| Compound | Case | Theory | Remark | E$_{seg}$ vs. substitutional solute in bulk CoSi$_{2}$ (E$_{seg}$ < 0: segregation favored) [eV] |
|---|---|---|---|---|
| Cu_Si substitutional defect at the Σ11 (113) symmetric [1-10]-tilt grain boundary in fluorite CoSi$_{2}$ | on a Si site at a distance of 1.6 Å from the grain boundary plane, 1 solute atom per 0.94 nm² of boundary | DFT (r2SCAN) | not checked against measurements | -1.01 |